Computed values

ωB97M-V//ωB97X-D3(BJ) gives Cl⁺ fragment ion production via e⁻ + SiOCl₂ → SiOCl + Cl⁺ + 2e⁻ in the gas phase (remark: not checked against measurements) a minimum energy thermochemically required for the reaction at 0 K of 17.33 eV.